Computed values

Compound	System	Method	Remark	Result
V_O near the orthorhombic HfO$_{2}$(100)/amorphous Al$_{2}$O$_{3}$ interface	5.8 Å on the HfO$_{2}$ (orthorhombic) side of interface 2, site bonded to 3 hafnium atoms	HSE	one site in one model; this method missed its lab check	disproportionation energy U_eff for 2 D^q → D^(q+1) + D^(q−1), q = +1 0.45 eV; disproportionation energy U_eff for 2 D^q → D^(q+1) + D^(q−1), q = 0 1.30 eV; disproportionation energy U_eff for 2 D^q → D^(q+1) + D^(q−1), q = -1 -0.09 eV
V_O near the orthorhombic Hf$_{0.5}$Zr$_{0.5}$O$_{2}$(100)/amorphous Al$_{2}$O$_{3}$ interface	3.9 Å deep in the a-Al$_{2}$O$_{3}$ layer measured from interface 2, bonded to 3 Al	HSE	one site in one model; a nearby site is lower; a lower state of another sort isn't counted; includes a wider rearrangement of the stack; not converged with the cell's size; a lower structure may be missing; this method missed its lab check	disproportionation energy U_eff for 2 D^q → D^(q+1) + D^(q−1), q = +1 -1.66 eV
an O vacancy near the interface of amorphous Al2O3 on SnO(001)	6.1 Å into the amorphous Al2O3 from interface 2, at a site bonded to 3 Al	HSE06+D3(BJ)	one site in one model; not converged with the cell's size; a lower structure may be missing; this method missed its lab check	disproportionation energy U_eff for 2 D^q → D^(q+1) + D^(q−1), q = +1 -1.19 eV
substitutional zinc (Zn_Hf) near the interface in an amorphous HfO$_{2}$-on-InGaZn$_{4}$O$_{7}$ stack, both layers amorphous	1.9 Å deep in the a-HfO$_{2}$ layer measured from interface 2, bonded to 8 O	TASK	one site in one model; includes a wider rearrangement of the stack; involves a charge at which the stack's own anions bond to each other; not converged with the cell's size; a charge may be bound only by the small cell; the same calculation in HSE06 missed its lab check	disproportionation energy U_eff for 2 D^q → D^(q+1) + D^(q−1), q = -1 -1.18 eV
interstitial H near the interface of SiO2 on the polar faces of GaN	1.6 Å into the amorphous SiO2 from interface 1, the Ga face, (0001), of GaN against SiO2, bonded to 1 O at charge +1, bonded to 1 Ga at charge -1	r²SCAN	one site in one model; the H stays a proton, with its electrons on the stack's own atoms; the same calculation in HSE06 missed its lab check	disproportionation energy U_eff for 2 D^q → D^(q+1) + D^(q−1), q = 0 -1.06 eV
V_N near the Si$_{2}$N$_{2}$O/Si(001) interface	1.4 Å deep in the a-Si$_{2}$N$_{2}$O layer measured from interface 1, bonded to 3 Si	r²SCAN	one site in one model; includes a wider rearrangement of the stack; the same calculation in HSE06 missed its lab check	disproportionation energy U_eff for 2 D^q → D^(q+1) + D^(q−1), q = 0 -0.70 eV
V_O near the orthorhombic HfO$_{2}$(100)/amorphous SiO$_{2}$ interface	site 0.3 Å inside orthorhombic HfO$_{2}$, counted from interface 1, coordinated to 2 Hf and 1 Si	HSE	one site in one model; this method missed its lab check	disproportionation energy U_eff for 2 D^q → D^(q+1) + D^(q−1), q = -1 0.09 eV
V_O near the Al$_{2}$O$_{3}$/Si(001) interface	lower Si(001)/a-Al$_{2}$O$_{3}$ interface (interface 2), 2.3 Å into the a-Al$_{2}$O$_{3}$, site bonded to 3 Al	r²SCAN	one site in one model; includes a wider rearrangement of the stack; not converged with the cell's size; a lower structure may be missing; the same calculation in HSE06 missed its lab check	disproportionation energy U_eff for 2 D^q → D^(q+1) + D^(q−1), q = +1 0.05 eV
interstitial O near the Ge(001)/HfO$_{2}$ interface	1.1 Å into the Ge from interface 1, the upper (001) face of Ge against HfO2, bonded to 2 Ge at charge +2, bonded to 1 Ge + 1 Hf at charge -2	TASK	one site in one model; includes a wider rearrangement of the stack; its rebonding leaves an atom further out short of a bond; not converged with the cell's size; its depth differs with its charge; the same calculation in HSE06 missed its lab check	disproportionation energy U_eff for 2 D^q → D^(q+1) + D^(q−1), q = 0 2.28 eV; disproportionation energy U_eff for 2 D^q → D^(q+1) + D^(q−1), q = -1 -1.43 eV
an Al vacancy near the interface of SiO2 on the polar faces of Al0.25Ga0.75N	5.9 Å into the Al0.25Ga0.75N from interface 1, the metal face, (0001), of Al0.25Ga0.75N against SiO2, at a site bonded to 4 N	TASK	one site in one model; the defect moves or rebonds away from this site; includes a wider rearrangement of the stack; not converged with the cell's size; an unsure charge correction; the same calculation in HSE06 missed its lab check	disproportionation energy U_eff for 2 D^q → D^(q+1) + D^(q−1), q = +3 0.95 eV
interstitial O near the interface of SiO2 on Si3N4	1.4 Å into the amorphous Si3N4 from interface 2, bonded to 2 Si at charge +2, bonded to 2 Si at charge -2	HISS	one site in one model; includes a wider rearrangement of the stack; its depth differs with its charge; the same calculation in HSE06 missed its lab check	disproportionation energy U_eff for 2 D^q → D^(q+1) + D^(q−1), q = 0 1.88 eV
substitutional N on the O site in amorphous Ga-Zn-O (Ga:Zn = 1:2)	O site, d(O–Ga) = 1.89, 1.95 Å and d(O–Zn) = 2.09, 2.15 Å in the pristine structure	HSE	a learned potential made the glass; not checked against measurements, and a related check on crystals missed; a single hole may be bound too weakly; one site in one model; may include the glass's own relaxation	effective two-electron correlation energy (U_eff) -0.59 eV
interstitial H close to the interface of HfO$_{2}$ on the In-terminated (001) surface of InAs	1.3 Å into the InAs from interface 1, the upper cation-terminated (001) face of InAs against HfO2, bonded to 1 O at charge +1, bonded to 1 O at charge -1	TASK	one site in one model; the H stays a proton, with its electrons on the stack's own atoms; its depth differs with its charge; the same calculation in HSE06 missed its lab check	disproportionation energy U_eff for 2 D^q → D^(q+1) + D^(q−1), q = 0 -3.05 eV
Mo_Al defect near the amorphous Al$_{2}$O$_{3}$/1L MoS$_{2}$ interface	2.3 Å deep in the a-Al$_{2}$O$_{3}$ layer measured from interface 1, bonded to 4 O	TASK	one site in one model; includes a wider rearrangement of the stack; not converged with the cell's size; the same calculation in HSE06 missed its lab check	disproportionation energy U_eff for 2 D^q → D^(q+1) + D^(q−1), q = +2 0.54 eV; disproportionation energy U_eff for 2 D^q → D^(q+1) + D^(q−1), q = +1 1.03 eV
vacant arsenic site near the boundary between the Al$_{2}$O$_{3}$ overlayer and indium-terminated InAs(001)	5.1 Å from interface 1 toward the InAs bulk, top cation-terminated (001) InAs/Al$_{2}$O$_{3}$ boundary, bonds to 4 In	r²SCAN	one site in one model; the same calculation in HSE06 missed its lab check	disproportionation energy U_eff for 2 D^q → D^(q+1) + D^(q−1), q = 0 -0.22 eV; disproportionation energy U_eff for 2 D^q → D^(q+1) + D^(q−1), q = -1 0.58 eV
an N vacancy near the interface of amorphous Al2O3 on amorphous Si3N4	1.8 Å into the amorphous Si3N4 from interface 2, at a site bonded to 3 Si	r²SCAN	one site in one model; the same calculation in HSE06 missed its lab check	disproportionation energy U_eff for 2 D^q → D^(q+1) + D^(q−1), q = +2 -0.69 eV; disproportionation energy U_eff for 2 D^q → D^(q+1) + D^(q−1), q = +1 2.17 eV; disproportionation energy U_eff for 2 D^q → D^(q+1) + D^(q−1), q = 0 0.23 eV
O interstitial in amorphous InGaZnO$_{4}$	at a site where it rests at charge 0 as a peroxide ion, with O bonded to Ga at 1.86 Å, and O bonded to Zn at 2.01 Å, In at 2.15 Å	HSE	a learned potential made the glass; not checked against measurements, and a related check on crystals missed; a single hole may be bound too weakly; one site in one model; includes a lasting rearrangement of the glass; a lower form of another sort isn't counted	effective two-electron correlation energy (U_eff) -1.24 eV
V_W near the a-HfO$_{2}$/1L-WSe$_{2}$ interface	in monolayer WSe$_{2}$, 3.2 Å from interface 2, coordinated by 6 Se	r2SCAN+rVV10	one site in one model; the carrier is trapped on other atoms nearby; the same calculation in HSE06 missed its lab check	disproportionation energy U_eff for 2 D^q → D^(q+1) + D^(q−1), q = 0 0.40 eV
near-interface As vacancy at Al$_{2}$O$_{3}$ on As-terminated In$_{0.5}$Ga$_{0.5}$As(001)	9.7 Å deep in In$_{0.5}$Ga$_{0.5}$As, measured from interface 1 (upper As-terminated (001) face of In$_{0.5}$Ga$_{0.5}$As against Al$_{2}$O$_{3}$), 2 Ga + 2 In neighbours	TASK	one site in one model; the same calculation in HSE06 missed its lab check	disproportionation energy U_eff for 2 D^q → D^(q+1) + D^(q−1), q = +2 -0.48 eV; disproportionation energy U_eff for 2 D^q → D^(q+1) + D^(q−1), q = +1 1.51 eV
interstitial O near the interface of amorphous Al2O3 on amorphous InGaZnO4	4.1 Å into the amorphous InGaZnO4 from interface 2, bonded to 1 Ga + 1 O + 1 Zn at charge 0, bonded to 1 Al + 2 In + 1 Zn at charge -2	r²SCAN	one site in one model; includes a wider rearrangement of the stack; not converged with the cell's size; its depth differs with its charge; the same calculation in HSE06 missed its lab check	disproportionation energy U_eff for 2 D^q → D^(q+1) + D^(q−1), q = -1 -0.35 eV
near-interfacial Si-site C in the SiO$_{2}$/4H-SiC(11$\bar{2}$0) system	on the 4H-SiC side, 3.8 Å from interface 1, site with 4 C nearest neighbors	r²SCAN	one site in one model; the same calculation in HSE06 missed its lab check	disproportionation energy U_eff for 2 D^q → D^(q+1) + D^(q−1), q = 0 3.76 eV
a Ga vacancy near the interface of Al2O3 on Ga-terminated GaAs(001)	0.1 Å into the GaAs from interface 1, the upper cation-terminated (001) face of GaAs against Al2O3, at a site bonded to 2 As + 3 O	HISS	one site in one model; includes a wider rearrangement of the stack; the defect moves or rebonds away from this site; not converged with the cell's size; the same calculation in HSE06 missed its lab check	disproportionation energy U_eff for 2 D^q → D^(q+1) + D^(q−1), q = 0 -0.09 eV
near-interface Al vacancy in Al$_{2}$O$_{3}$/Al$_{0.25}$Ga$_{0.75}$N(0001)	3.4 Å deep in Al$_{0.25}$Ga$_{0.75}$N from interface 1, the Ga-polar (0001) face of Al$_{0.25}$Ga$_{0.75}$N in contact with Al$_{2}$O$_{3}$, 4-fold N coordinated	r²SCAN	one site in one model; the same calculation in HSE06 missed its lab check	disproportionation energy U_eff for 2 D^q → D^(q+1) + D^(q−1), q = -1 0.48 eV; disproportionation energy U_eff for 2 D^q → D^(q+1) + D^(q−1), q = -2 0.59 eV
silicon vacancy close to the Si(001)/HfO$_{2}$ interface	3.0 Å into the Si from interface 2, the lower (001) face of Si against HfO2, at a site bonded to 4 Si	r²SCAN	one site in one model; a nearby site is lower; a lower state of another sort isn't counted; not converged with the cell's size; a broken-symmetry spin state; the same calculation in HSE06 missed its lab check	disproportionation energy U_eff for 2 D^q → D^(q+1) + D^(q−1), q = +1 0.27 eV; disproportionation energy U_eff for 2 D^q → D^(q+1) + D^(q−1), q = 0 0.55 eV
a Si vacancy near the interface of HfSiO4 on Si(001)	0.4 Å into the Si from interface 1, the upper (001) face of Si against HfSiO4, at a site bonded to 2 O + 2 Si	r²SCAN	one site in one model; includes a wider rearrangement of the stack; not converged with the cell's size; the same calculation in HSE06 missed its lab check	disproportionation energy U_eff for 2 D^q → D^(q+1) + D^(q−1), q = -1 -0.51 eV
interstitial-type O defect near the interface of an orthorhombic Hf$_{0.5}$Zr$_{0.5}$O$_{2}$(100) layer on non-crystalline SiO$_{2}$	0.4 Å into the orthorhombic Hf0.5Zr0.5O2 from interface 1, bonded to 1 Hf + 2 O at charge +2, bonded to 1 Hf + 1 Si + 1 Zr at charge -2	HISS	one site in one model; the defect moves or rebonds away from this site; the same calculation in HSE06 missed its lab check	disproportionation energy U_eff for 2 D^q → D^(q+1) + D^(q−1), q = -1 -0.96 eV
silicon vacancy near the interface between SiO$_{2}$ and Si$_{0.75}$Ge$_{0.25}$(110) strained to the Si lattice	at a depth of 0.8 Å in the Si$_{0.75}$Ge$_{0.25}$ from interface 2, with 1 O + 3 Si as nearest neighbors	HISS	one site in one model; includes a wider rearrangement of the stack; its rebonding leaves an atom further out short of a bond; not converged with the cell's size; the same calculation in HSE06 missed its lab check	disproportionation energy U_eff for 2 D^q → D^(q+1) + D^(q−1), q = +1 -0.26 eV; disproportionation energy U_eff for 2 D^q → D^(q+1) + D^(q−1), q = 0 1.75 eV